Simulation summary

With r2SCAN meta-GGA, we obtain for AlGaO3 [Pna21] an isochoric specific heat at 298 K of 0.592 J/(g K).
With r2SCAN meta-GGA, we obtain for V2Mg4O9 [P-3c1] an isochoric specific heat at 298 K of 0.790 J/(g K).
With r2SCAN meta-GGA, we obtain for Nd(OH)2Cl (neodymium hydroxychloride) [P21/m] an isochoric specific heat at 298 K of 0.481 J/(g K).
Calculations on SnBaS2 [Pm] with r2SCAN+rVV10 yield an isochoric specific heat at 298 K of 0.296 J/(g K).